step BH3* + Cl* → BH2* + HCl* on Mo(321) with a preadsorbed Cl coverage of 7.2 nm⁻², surface cell area 1.11 nm² | harmonic transition-state theory on optB88-vdW//rev-vdW-DF2 (remark: the same calculation in rev-vdW-DF2 missed its lab check on clean surfaces' barriers; the layer rearranges into a higher form than its reference, and a lower one may exist) | base-10 logarithm of the per-site forward rate constant in s⁻¹ at 200 °C and unit coverages: -8.8 | base-10 logarithm of the per-site forward rate constant in s⁻¹ at 300 °C and unit coverages: -4.8 | base-10 logarithm of the per-site forward rate constant in s⁻¹ at 400 °C and unit coverages: -2.0 | log10(k_rev/s⁻¹) at 300 °C, per site at unit coverages: 5.9
the reaction Ir(hfac)(CO)2* → Ir(CF3C(O)CC(CF3)O)(CO)2* + H* on Ir(211) precovered with 5.5 H per nm², 1.82 nm² cell, hfac: hexafluoroacetylacetonate | harmonic transition-state theory on optB88-vdW//rev-vdW-DF2 (remark: the same calculation in rev-vdW-DF2 missed its lab check on clean surfaces' barriers; may be too fast, as any rise to the separated fragments isn't counted) | 200 °C forward rate constant, log10(k/s⁻¹): -0.3 | 300 °C forward rate constant, log10(k/s⁻¹): 2.0 | 400 °C forward rate constant, log10(k/s⁻¹): 3.7 | log10 of the reactive uptake coefficient at 300 °C, excluding site blocking by the layer: 0.0
*SiHI → *SiI + *H on the Co/Si-terminated CoSi2(110) facet | harmonic transition-state theory on rev-vdW-DF2 (remark: this method missed its lab check on barriers) | 200 °C forward rate constant, log10(k/s⁻¹): 10.0 | 300 °C forward rate constant, log10(k/s⁻¹): 10.5 | 400 °C forward rate constant, log10(k/s⁻¹): 10.9 | log10(k_rev/s⁻¹) at 300 °C, per site at unit coverages: 7.2
the reaction Ti(CH3CH(CH2)O)* → Ti* + CH3CH(CH2)O* on Si/Ti-terminated C54-TiSi2(131) (axes a < b < c) | harmonic transition-state theory on RPBE//rev-vdW-DF2 | 200 °C forward rate constant, log10(k/s⁻¹): 1.5 | 300 °C forward rate constant, log10(k/s⁻¹): 3.3 | 400 °C forward rate constant, log10(k/s⁻¹): 4.6 | log10(k_rev/s⁻¹) at 300 °C, per site at unit coverages: 10.3
the reaction TaCp2* + H* → Ta(Cp)* + CpH* on Si-terminated TaSi2(10-12) | harmonic transition-state theory on rev-vdW-DF2 (remark: this method missed its lab check on barriers; the saddle is only one stage's, and another may be higher; the barrier may be far too high, as the path may not begin at the reactant's lowest pose; DFT didn't follow the whole path) | base-10 logarithm of the per-site forward rate constant in s⁻¹ at 200 °C and unit coverages: 2.4 | base-10 logarithm of the per-site forward rate constant in s⁻¹ at 300 °C and unit coverages: 4.3 | base-10 logarithm of the per-site forward rate constant in s⁻¹ at 400 °C and unit coverages: 5.6 | log10(k_rev/s⁻¹) at 300 °C, per site at unit coverages: -5.0
reaction SiHCl3* → SiCl3* + H* on Si-terminated MnP-type RhSi(011) (axes b < a < c) precovered with 3.8 CH2CHCH2 per nm², surface cell area 1.58 nm² | harmonic transition-state theory on RPBE//rev-vdW-DF2 (remark: the layer has a lower arrangement that the search missed; the layer rearranges into a higher form than its reference, and a lower one may exist; may be too fast, as any rise to the separated fragments isn't counted; further bonds break past the saddle) | 200 °C forward rate constant, log10(k/s⁻¹): 6.4 | 300 °C forward rate constant, log10(k/s⁻¹): 7.3 | 400 °C forward rate constant, log10(k/s⁻¹): 8.0
decomposition of Ni(CO)4* to Ni(CO)3* + CO* on Si-terminated NiSi2(111) with an overlayer of 15.6 Si atoms nm⁻², surface cell area 1.15 nm² | harmonic transition-state theory on rev-vdW-DF2 (remark: this method missed its lab check on clean surfaces' barriers) | 200 °C forward rate constant, log10(k/s⁻¹): 5.1 | 300 °C forward rate constant, log10(k/s⁻¹): 6.2 | 400 °C forward rate constant, log10(k/s⁻¹): 7.0 | log10(k_rev/s⁻¹) at 300 °C, per site at unit coverages: 5.2 | log10 of the fraction of gas-phase collisions with the surface that lead to reaction at 300 °C: -7.5
reaction NH3* + I* → NH2* + HI* on Sc/Si-terminated ScSi(010) (axes c < a < b) | harmonic transition-state theory on RPBE//rev-vdW-DF2 (remark: a lower path, on which other bonds change too, may exist) | base-10 logarithm of the per-site forward rate constant in s⁻¹ at 200 °C and unit coverages: -9.1 | base-10 logarithm of the per-site forward rate constant in s⁻¹ at 300 °C and unit coverages: -5.3 | base-10 logarithm of the per-site forward rate constant in s⁻¹ at 400 °C and unit coverages: -2.5 | log10(k_rev/s⁻¹) at 300 °C, per site at unit coverages: 10.2
AlH(CH3)2* ⟶ AlH(CH3)* + CH3* on Al/Sc-terminated Al3Sc(111) with a N(CH3)2 areal density of 4.3 per nm², surface cell area 1.16 nm² | harmonic transition-state theory on r2SCAN+rVV10//rev-vdW-DF2 (remark: the same calculation in rev-vdW-DF2 missed its lab check on clean surfaces' barriers; the barrier may be far too high, as the path may not begin at the reactant's lowest pose; the surface itself rearranges) | 200 °C forward rate constant, log10(k/s⁻¹): -2.1 | 300 °C forward rate constant, log10(k/s⁻¹): 0.4 | 400 °C forward rate constant, log10(k/s⁻¹): 2.2 | log10 of the reactive uptake coefficient at 300 °C, excluding site blocking by the layer: -4.6
the reaction Ru(C6H6)(chd)* + O* → Ru(cyclo[CH2CHCHCHCHCH])(C6H6)* + OH* on Ru(10-11), chd: 1,3-cyclohexadiene | harmonic transition-state theory on rev-vdW-DF2 (remark: this method missed its lab check on barriers) | base-10 logarithm of the per-site forward rate constant in s⁻¹ at 200 °C and unit coverages: -8.0 | base-10 logarithm of the per-site forward rate constant in s⁻¹ at 300 °C and unit coverages: -4.1 | base-10 logarithm of the per-site forward rate constant in s⁻¹ at 400 °C and unit coverages: -1.4
SiH3N(CH3)2* → SiH2N(CH3)2* + H* on Mo3Si(110), Si-terminated, 3.0 CO nm⁻² precoverage, surface cell area 1.35 nm² | harmonic transition-state theory on r2SCAN+rVV10//rev-vdW-DF2 (remark: the same calculation in rev-vdW-DF2 missed its lab check on clean surfaces' barriers; may be too fast, as any rise to the separated fragments isn't counted) | 200 °C forward rate constant, log10(k/s⁻¹): 12.0 | 300 °C forward rate constant, log10(k/s⁻¹): 12.3 | 400 °C forward rate constant, log10(k/s⁻¹): 12.4 | log10 of the reactive uptake coefficient at 300 °C, excluding site blocking by the layer: 0.0
Ni(CH3)Cl* dissociation into NiCl* and CH3* on Ni(111) | harmonic transition-state theory on optB88-vdW//rev-vdW-DF2 (remark: the same calculation in rev-vdW-DF2 missed its lab check on barriers) | 200 °C forward rate constant, log10(k/s⁻¹): 8.0 | 300 °C forward rate constant, log10(k/s⁻¹): 8.8 | 400 °C forward rate constant, log10(k/s⁻¹): 9.4 | log10(k_rev/s⁻¹) at 300 °C, per site at unit coverages: 10.6
cyclo[CH(SiCl3)CHCHCHCH](ads) → cyclo[CH(SiCl2)CHCHCHCH](ads) + Cl(ads) on Si-terminated HfSi(210) (axis convention b < c < a) | harmonic transition-state theory on rev-vdW-DF2 (remark: this method missed its lab check on barriers) | 200 °C forward rate constant, log10(k/s⁻¹): 8.4 | 300 °C forward rate constant, log10(k/s⁻¹): 8.9 | 400 °C forward rate constant, log10(k/s⁻¹): 9.3 | log10(k_rev/s⁻¹) at 300 °C, per site at unit coverages: -9.4 | log10 of the fraction of gas-phase collisions with the surface that lead to reaction at 300 °C: 0.0
reaction Ni(dmap)2* + H* → Ni(dmap)* + Hdmap* on Al-terminated Ni2Al3(10-11), Hdmap: 1-dimethylamino-2-propanol, dmap: 1-dimethylamino-2-propoxide | harmonic transition-state theory on r2SCAN+rVV10//rev-vdW-DF2 (remark: the same calculation in rev-vdW-DF2 missed its lab check on barriers; the barrier may be far too high, as the path may not begin at the reactant's lowest pose; an earlier saddle may be higher) | base-10 logarithm of the per-site forward rate constant in s⁻¹ at 200 °C and unit coverages: -8.0 | base-10 logarithm of the per-site forward rate constant in s⁻¹ at 300 °C and unit coverages: -4.2 | base-10 logarithm of the per-site forward rate constant in s⁻¹ at 400 °C and unit coverages: -1.6 | log10(k_rev/s⁻¹) at 300 °C, per site at unit coverages: 4.1
the reaction AlH2(dmap)* → AlH2* + dmap* on Al-terminated NiAl(100), dmap: 1-dimethylamino-2-propoxide | harmonic transition-state theory on RPBE//rev-vdW-DF2 (remark: only an estimate, as no saddle converged) | 200 °C forward rate constant, log10(k/s⁻¹): -2.2 | 300 °C forward rate constant, log10(k/s⁻¹): 0.6 | 400 °C forward rate constant, log10(k/s⁻¹): 2.5 | log10(k_rev/s⁻¹) at 300 °C, per site at unit coverages: 2.9 | log10 of the fraction of gas-phase collisions with the surface that lead to reaction at 300 °C: -1.4
reaction Al(N(CH3)2)(Me-amd)* → Al(N(CH3)2)* + Me-amd* on Al/Cu-terminated θ-CuAl2(101), Me-amd: N,N'-dimethylacetamidinate | harmonic transition-state theory on r2SCAN+rVV10//rev-vdW-DF2 (remark: the same calculation in rev-vdW-DF2 missed its lab check on barriers; the saddle has no imaginary mode on a rigid slab) | 200 °C forward rate constant, log10(k/s⁻¹): -2.1 | 300 °C forward rate constant, log10(k/s⁻¹): 0.1 | 400 °C forward rate constant, log10(k/s⁻¹): 1.7 | log10(k_rev/s⁻¹) at 300 °C, per site at unit coverages: 5.7
reaction Al(acac)I* → Al(acac)* + I* on Al/Cu-terminated η2-CuAl(001) (axes b < c < a), acac: acetylacetonate | harmonic transition-state theory on optB88-vdW//rev-vdW-DF2 (remark: the same calculation in rev-vdW-DF2 missed its lab check on barriers) | 200 °C forward rate constant, log10(k/s⁻¹): 8.0 | 300 °C forward rate constant, log10(k/s⁻¹): 8.8 | 400 °C forward rate constant, log10(k/s⁻¹): 9.3 | log10(k_rev/s⁻¹) at 300 °C, per site at unit coverages: 11.4
the reaction CH2N* → HCN* + H* on Pt(111) | harmonic transition-state theory on rev-vdW-DF2 (remark: this method missed its lab check on barriers) | 200 °C forward rate constant, log10(k/s⁻¹): 2.5 | 300 °C forward rate constant, log10(k/s⁻¹): 4.4 | 400 °C forward rate constant, log10(k/s⁻¹): 5.8 | log10(k_rev/s⁻¹) at 300 °C, per site at unit coverages: 3.8
SiHCl3* → SiHCl2* + Cl* on tetragonal WSi2(112), Si-terminated, 9.6 CO nm⁻² precoverage, surface cell area 1.24 nm² | harmonic transition-state theory on RPBE//rev-vdW-DF2 (remark: the surface itself rearranges; the layer rearranges into a lower form than its reference; the layer has a lower arrangement that the search missed; counts from the reactant's rearranged layer; the top may be too high, as its layer is in a higher form than the reactant's; the search may have missed a lower arrangement of the layer; may include a further rebuilding of the surface; the layer is metastable; the reactant is unbound in this method, so this means little) | 200 °C forward rate constant, log10(k/s⁻¹): -9.1 | 300 °C forward rate constant, log10(k/s⁻¹): -5.5 | 400 °C forward rate constant, log10(k/s⁻¹): -2.9
the reaction CO* → C* + O* on Ni-terminated δ-Ni2Si(100) (axes b < a < c) precovered with 5.7 CO per nm², 1.05 nm² cell | harmonic transition-state theory on r2SCAN+rVV10//rev-vdW-DF2 (remark: the same calculation in rev-vdW-DF2 missed its lab check on clean surfaces' barriers) | 200 °C forward rate constant, log10(k/s⁻¹): -9.4 | 300 °C forward rate constant, log10(k/s⁻¹): -5.8 | 400 °C forward rate constant, log10(k/s⁻¹): -3.2 | log10(k_rev/s⁻¹) at 300 °C, per site at unit coverages: 6.5 | log10 of the reactive uptake coefficient at 300 °C, excluding site blocking by the layer: -7.8
the reaction Hf(NH2)(Cp)* → Hf(NH2)* + (Cp)* on Hf/N-terminated HfN(100) | harmonic transition-state theory on r2SCAN+rVV10//rev-vdW-DF2 (remark: the same calculation in rev-vdW-DF2 missed its lab check on barriers; the saddle has no imaginary mode on a rigid slab; close to its periodic image, so may depend on the cell's size; DFT didn't follow the whole path) | 200 °C forward rate constant, log10(k/s⁻¹): -5.5 | 300 °C forward rate constant, log10(k/s⁻¹): -2.3 | 400 °C forward rate constant, log10(k/s⁻¹): 0.0 | log10(k_rev/s⁻¹) at 300 °C, per site at unit coverages: 7.5
reaction NbCp2* + H* → Nb(Cp)* + CpH* on Si-terminated NbSi2(10-12) | harmonic transition-state theory on rev-vdW-DF2 (remark: this method missed its lab check on barriers; an adsorbate's ring lies on the surface, and has nearly left its metal; a lower path, on which other bonds change too, may exist; the barrier may be far too high, as the path may not begin at the reactant's lowest pose; the path's real top is probably higher; only an estimate, as no saddle converged) | base-10 logarithm of the per-site forward rate constant in s⁻¹ at 200 °C and unit coverages: -2.8 | base-10 logarithm of the per-site forward rate constant in s⁻¹ at 300 °C and unit coverages: 0.0 | base-10 logarithm of the per-site forward rate constant in s⁻¹ at 400 °C and unit coverages: 2.0
reaction step RuF5* + Al(N(CH3)2)3* → RuF4* + Al(N(CH3)2)3F* on RuAl(110) with both Al and Ru in the terminating layer | harmonic transition-state theory on rev-vdW-DF2 (remark: this method missed its lab check on barriers; the barrier may be far too high, as the top wasn't joined to the reactant; no saddle, as the path falls straight to the products; further bonds break past the saddle) | base-10 logarithm of the per-site forward rate constant in s⁻¹ at 200 °C and unit coverages: 9.0 | base-10 logarithm of the per-site forward rate constant in s⁻¹ at 300 °C and unit coverages: 9.8 | base-10 logarithm of the per-site forward rate constant in s⁻¹ at 400 °C and unit coverages: 10.3 | log10(k_rev/s⁻¹) at 300 °C, per site at unit coverages: -1.6
dissociation of adsorbed Si3H8 into adsorbed SiH3SiH2SiH2 and adsorbed H on the Si-terminated (011) surface of PtSi (b < a < c setting) precovered with 6.3 Cl per nm², surface cell area 1.58 nm² | harmonic transition-state theory on RPBE//rev-vdW-DF2 (remark: the surface itself rearranges; the reactant is unbound in this method, so this means little) | 200 °C forward rate constant, log10(k/s⁻¹): -7.4 | 300 °C forward rate constant, log10(k/s⁻¹): -4.3 | 400 °C forward rate constant, log10(k/s⁻¹): -2.1
splitting of chemisorbed Rh(C2H4) into a rhodium adatom and adsorbed C2H4 on Rh(100) | harmonic transition-state theory on rev-vdW-DF2 (remark: this method missed its lab check on barriers; an earlier saddle may be higher) | 200 °C forward rate constant, log10(k/s⁻¹): 8.7 | 300 °C forward rate constant, log10(k/s⁻¹): 9.4 | 400 °C forward rate constant, log10(k/s⁻¹): 9.8 | log10(k_rev/s⁻¹) at 300 °C, per site at unit coverages: 10.3
reaction Zr(CH3CH(CH2)CH3)CpCl2* → ZrCpCl2* + CH3CH(CH2)CH3* on Al-terminated D023-ZrAl3(110) | harmonic transition-state theory on optB88-vdW//rev-vdW-DF2 (remark: the same calculation in rev-vdW-DF2 missed its lab check on barriers; the barrier may be too low, as DFT didn't follow the whole path) | 200 °C forward rate constant, log10(k/s⁻¹): 11.9 | 300 °C forward rate constant, log10(k/s⁻¹): 12.0 | 400 °C forward rate constant, log10(k/s⁻¹): 12.1 | log10(k_rev/s⁻¹) at 300 °C, per site at unit coverages: 3.9
the reaction AlH2(Me-amd)* → AlH(Me-amd)* + H* on Co(0001), Me-amd: N,N'-dimethylacetamidinate | harmonic transition-state theory on r2SCAN+rVV10//rev-vdW-DF2 (remark: the same calculation in rev-vdW-DF2 missed its lab check on barriers; the barrier may be too low, as DFT didn't follow the whole path) | 200 °C forward rate constant, log10(k/s⁻¹): 13.0 | 300 °C forward rate constant, log10(k/s⁻¹): 13.1 | 400 °C forward rate constant, log10(k/s⁻¹): 13.1 | log10(k_rev/s⁻¹) at 300 °C, per site at unit coverages: 3.2 | log10 of the fraction of gas-phase collisions with the surface that lead to reaction at 300 °C: 0.0
decomposition of CH2C(CH2)N* into CH2C(CH)N* and H* over Ni/Si-terminated NiSi(010) (lattice constants ordered b < a < c) | harmonic transition-state theory on optB88-vdW//rev-vdW-DF2 (remark: the same calculation in rev-vdW-DF2 missed its lab check on barriers; the surface itself rearranges) | 200 °C forward rate constant, log10(k/s⁻¹): 1.1 | 300 °C forward rate constant, log10(k/s⁻¹): 3.1 | 400 °C forward rate constant, log10(k/s⁻¹): 4.6 | log10(k_rev/s⁻¹) at 300 °C, per site at unit coverages: 7.0
decomposition of SiH3CH3* to SiH2CH3* + H* over silicon-terminated tetragonal MoSi2(112) with preadsorbed chlorine (8.1 atoms/nm²), surface cell area 1.24 nm² | harmonic transition-state theory on RPBE//rev-vdW-DF2 (remark: the surface itself rearranges; the layer has a lower arrangement that the search missed; the layer rearranges into a higher form than its reference, and a lower one may exist; may include a further rebuilding of the surface; the reactant is unbound in this method, so this means little) | 200 °C forward rate constant, log10(k/s⁻¹): -12.7 | 300 °C forward rate constant, log10(k/s⁻¹): -8.4 | 400 °C forward rate constant, log10(k/s⁻¹): -5.3
reaction AlCpI2* → AlCpI* + I* on Al/Co-terminated CoAl(110) | harmonic transition-state theory on optB88-vdW//rev-vdW-DF2 (remark: the same calculation in rev-vdW-DF2 missed its lab check on barriers; a bond is so stretched that an adsorbate may be little more than its pieces; an adsorbate's ring lies on the surface, and has nearly left its metal; close to its periodic image, so may depend on the cell's size) | 200 °C forward rate constant, log10(k/s⁻¹): 8.6
cleavage of adsorbed RuO4 to adsorbed RuO3 plus adsorbed O on Ru/Si-terminated CsCl-type RuSi(110) precovered to 7.2 CH3 per nm², surface cell area 0.97 nm² | harmonic transition-state theory on r2SCAN+rVV10//rev-vdW-DF2 (remark: the same calculation in rev-vdW-DF2 missed its lab check on clean surfaces' barriers; the surface itself rearranges; an adsorbed state may be short-lived; no saddle, and the path may rise further; may be too fast, as any rise to the separated fragments isn't counted) | 200 °C forward rate constant, log10(k/s⁻¹): 9.2 | 300 °C forward rate constant, log10(k/s⁻¹): 9.8 | 400 °C forward rate constant, log10(k/s⁻¹): 10.2
reaction Ta((CH3)3CN)(N(CH3)2)N* + H* → Ta((CH3)3CN)N* + HN(CH3)2* on N-terminated ε-TaN(10-11) | harmonic transition-state theory on RPBE//rev-vdW-DF2 (remark: the saddle is only one stage's, and another may be higher; DFT didn't follow the whole path) | base-10 logarithm of the per-site forward rate constant in s⁻¹ at 200 °C and unit coverages: -7.4 | base-10 logarithm of the per-site forward rate constant in s⁻¹ at 300 °C and unit coverages: -3.6 | base-10 logarithm of the per-site forward rate constant in s⁻¹ at 400 °C and unit coverages: -1.0 | log10(k_rev/s⁻¹) at 300 °C, per site at unit coverages: 4.2